DFT results

According to harmonic transition-state theory on rev-vdW-DF2, the reaction SiH3N(CH3)2* → N(CH3)2* + SiH3* on Si-terminated Mo3Si(110) precovered with 3.7 N(CH3)2 per nm² (surface cell area 1.35 nm²) (remark: this method missed its lab check on clean surfaces' barriers; the layer rearranges into a higher form than its reference, and a lower one may exist; the search may have missed a lower arrangement of the layer; any barrier to entering the layer is left out; may be too fast, as any rise to the separated fragments isn't counted) has a log10 of the unblocked reaction probability per gas-surface encounter at 300 °C (no blocking by the layer) of -7.9.
At the r2SCAN on HSE06 geometries level, the Mg_Al–Ca_Al pair in 2H-aluminium nitride (charge +1, spin 3/2, about Cs symmetry, nucleus: Mg with 4 N at 1.98 to 2.11 Å, part of the defect, 2.11 Å from the atom with the most spin) (remark: a state with opposed spins is lower; the ground state is unsure) shows a ²⁵Mg quadrupolar coupling constant CQ of 13.9 MHz and a N↑ − N↓ in the atom's Voronoi cell of 0.006 electrons.
At the DFT (r2SCAN) level, the H_i–C_As pair in cubic boron monoarsenide (#216) (charge 0, C3v symmetry, local vibrational mode: the 5th highest of 9, 2-fold degenerate, in a phonon gap) (remark: its lab check passed, but had no case like this) shows a harmonic frequency of 582 cm^-1.
At the r2SCAN ΔSCF on r2SCAN+rVV10 geometries level, a surface Ti atom (bonded to 5 O, and to Br of the adsorbate; 2.4 Å below the adsorbate-free surface's top heavy atom) beside reacted HBr (split into Br (on Ti) and H (on O)) on chlorinated rutile TiO2(110), with 2.6 terminal Cl and 2.6 bridging Cl per nm² (coverage 0.87 × 10¹⁴ cm⁻²) (remark: its lab check passed, but had no case like this; the substrate's Ti line converged slowly; other products may be lower; less sure for a transition metal in a compound) shows an initial-state contribution to the Ti 2p3/2 core-level shift relative to the substrate peak of -0.06 eV.
According to hybrid DFT (HSE06), an Ir_i center in α-quartz silicon(IV) oxide (charge +2, spin 1/2, about C1 symmetry, nucleus: O with 2 Si at 1.62 to 1.64 Å, 2.78 Å from the atom with the most spin) has a ¹⁷O A-tensor eigenvalue of smallest magnitude of -8.36 MHz, a ¹⁷O principal hyperfine coupling constant (middle by magnitude) of -8.42 MHz, a principal component of A(¹⁷O) with the largest absolute value of -21.8 MHz and a core-polarisation term of the isotropic ¹⁷O HFCC of 3.26 MHz.
According to HSE06 (partly with r2SCAN force constants) + T-matrix and Boltzmann transport, K on Si's site in β-Si3N4 (P63/m) (charge -3, K relaxed off the site, like an interstitial beside a vacancy, no free-carrier scattering, 1e20 defects/cm³) (remark: the same calculation in r2SCAN missed its lab check on dopants that give free carriers; the defect's scattering is probably a little low; this method makes the pure crystal's conductivity far too high; rough, as a distortion around the defect is nearly unstable) has a lattice thermal conductivity perpendicular to the c axis at room temperature of 63.0 W m⁻¹ K⁻¹ and a lattice thermal conductivity along the c axis at room temperature of 104 W m⁻¹ K⁻¹.
At the r2SCAN+rVV10//rev-vdW-DF2 level, Ni(acac)2 adsorbed on Ni/Si-terminated NiSi(111) precovered with 3.9 I per nm² (1.54 nm² cell, acac: acetylacetonate) (remark: the same calculation in rev-vdW-DF2 missed its lab check on clean surfaces; it binds differently on the clean surface) shows an adsorption energy relative to that on the clean surface (positive = destabilized) of 0.52 eV.
At the DD-PBE0 on HSE06 geometries level, a Co_i center in diamond-cubic germanium (#227) (at the measured lattice, charge +1, spin 1, about Td symmetry, nucleus: Co with 10 Ge at 2.52 to 2.85 Å, part of the defect and with the most spin) (remark: transition-metal guests' couplings missed their lab check; the orbital term is left out, and may be large) shows an isotropic HFC a_iso for cobalt-59 of -99.7 MHz and an anisotropic ⁵⁹Co hyperfine parameter b (A∥ = a + 2b) of 0.00 MHz.